Compound; Symmetry; Case; Functional; Result
ScPdAuGa; F-43m; (110) slab; r²SCAN; surface energy 1.14 J m-2
Mo2Mn2CuAl2B2; Cmmm; -; r²SCAN; volume 12.2 Å^3/atom